Computed values

| formula | space group | functional | result |
|---|---|---|---|
| orthorhombic MnIrP | Pnma | r2SCAN meta-GGA | states at the Fermi level per eV per atom of its element (Mn 3d) 0.44; states at the Fermi level per eV per atom of its element (Ir 5d) 0.41; states at the Fermi level per eV per atom of its element (P 3p) 0.20 |
| orthorhombic Cs2PtAs | Amm2 | r2SCAN+rVV10 | states at the Fermi level per eV per atom of its element (Pt 5d) 0.41; states at the Fermi level per eV per atom of its element (As 4s) 0.003; states at the Fermi level per eV per atom of its element (As 4p) 0.58 |
| orthorhombic ordered FeTe0.75Se0.25 | Imm2 | r2SCAN+rVV10 | states at the Fermi level per eV per atom of its element (Fe 3d) 0.11; states at the Fermi level per eV per atom of its element (Te 5s) 0.002; states at the Fermi level per eV per atom of its element (Te 5p) 0.11; states at the Fermi level per eV per atom of its element (Se 4p) 0.023 |
| hexagonal YbIr3B2 | P6/mmm | r2SCAN meta-GGA | states at the Fermi level per eV per atom of its element (Yb 5d) 0.22; states at the Fermi level per eV per atom of its element (Yb 4f) 3.52; states at the Fermi level per eV per atom of its element (Ir 5d) 0.18; states at the Fermi level per eV per atom of its element (B 2p) 0.062 |
| orthorhombic Mn2Ni | Pnma | r2SCAN meta-GGA | states at the Fermi level per eV per atom of its element (Mn 3d) 0.24; states at the Fermi level per eV per atom of its element (Ni 3d) 0.28 |
| orthorhombic Hf7AuC5 | Cmcm | r2SCAN meta-GGA | states at the Fermi level per eV per atom of its element (Hf 5d) 0.35; states at the Fermi level per eV per atom of its element (Au 5d) 0.12; states at the Fermi level per eV per atom of its element (C 2p) 0.086 |
| orthorhombic Zr3Rh4In | Pmma | r2SCAN meta-GGA | states at the Fermi level per eV per atom of its element (Zr 4d) 0.68; states at the Fermi level per eV per atom of its element (Rh 4d) 0.57; states at the Fermi level per eV per atom of its element (In 5s) 0.043; states at the Fermi level per eV per atom of its element (In 5p) 0.31 |
| cubic Cu6InO8 | Fm-3m | r2SCAN meta-GGA | states at the Fermi level per eV per atom of its element (Cu 3d) 0.16; states at the Fermi level per eV per atom of its element (In 5s) 0.00; states at the Fermi level per eV per atom of its element (In 5p) 0.014; states at the Fermi level per eV per atom of its element (O 2p) 0.14 |